Calculated properties

Calculations on Cu1 Ge2 O5 Sn1 (space group P3m1, trigonal) (ε_biax = +0.5% in the (0001) plane) with LDA yield a net spin moment of 0.03 μ_B/atom.
With PBE, we obtain for Bi1 Pb1 (space group P-6m2, hexagonal) an average volume per atom of 31.9 Å³ per atom.
Calculations on Cs2RbBiF6 (space group Fm-3m) with HSE06@PBE yield a calculated electronic band gap of 6.14 eV.
Calculations on O6 Pb1 Sn2 Sr1 (space group I-42m, tetragonal) with PBEsol yield a hole eff. mass (directional harmonic avg.) of 1.348 mₑ.
With MACE-MPA-0 (machine-learned potential), we obtain for Fe3 Ga1 Mn3 Si1 (space group R3m, rhombohedral) (uniaxial [0001] strain of +1.5%) a strain energy of 2.341 meV/atom and a σ_uniaxial (tensile > 0) of 4.217 GPa.
Calculations on ordered Cd0.5Hg0.5S (space group P3m1, trigonal) with revPBE yield a calculated direct band gap of 0.288 eV.
With PET-MAD-S 1.6 (machine-learned potential), we obtain for ordered NbSe0.5S0.5 (space group P-6m2, hexagonal) an average volume per atom of 16.6 Å³ per atom.
With PBE, we obtain for O5 Ru1 W1 (space group I4mm, tetragonal) (pressurized to 1.5 GPa) a N(E) within ~0.2 eV of EF of 0.556 states/eV per atom, a spin polarization ratio near the Fermi energy of -15.18 % and a largest atomic spin magnetic moment of 0.614 Bohr magnetons.
Calculations on N3 Nb2 Ti1 (space group Immm, orthorhombic) (uniaxial [001] strain of +1%) with MACE-MPA-0 (machine-learned potential) yield a strain energy of 0.580 meV/atom and a σ_uniaxial (tensile > 0) of 1.771 GPa.
Calculations on ordered In0.2Ga0.6Al0.2N (space group Cm, monoclinic) (uniaxial [100] strain of +1%) with GFN1-xTB (tight binding) yield an average volume per atom of 13.6 Å³ per atom.
With PBE+SOC, we obtain for ordered W0.5Mo0.5STe (space group P3m1, trigonal) a calculated direct band gap of 1.125 eV.
Calculations on Al2 N4 Sc1 Y1 (space group Pmm2, orthorhombic) (ε_biax = -2.25% in the (100) plane) with PW91 yield a hole eff. mass (directional harmonic avg.) of 0.480 mₑ.
With HSE06, we obtain for a sheet of VSe2 (+2.4% biaxial strain in its plane) (remark: not the ground state) a largest atomic spin magnetic moment of 1.339 Bohr magnetons.
With PBE, we obtain for Bi1 Ga1 Zr2 (space group Amm2, orthorhombic) (sheared by +1.5% between the [001] and [010] axes) a N(E) within ~0.2 eV of EF of 0.363 states/eV per atom and an average electron speed at the Fermi level of 3.616 10⁵ m/s.
With PBE, we obtain for TiCoSi (space group P-62m) (-2.4% biaxial strain in the (11-20) plane) a N(E) within ~0.2 eV of EF of 0.816 states/eV per atom and a mean in-plane stress (negative in compression) of -8.729 GPa.
Calculations on ordered In0.75Ga0.25Te0.25Se0.75 (space group P3m1, trigonal) with PBE+D3(BJ) (remark: doubtful: the gap is so narrow that the bands may be inverted) yield a hole eff. mass (directional harmonic avg.) of 0.086 mₑ.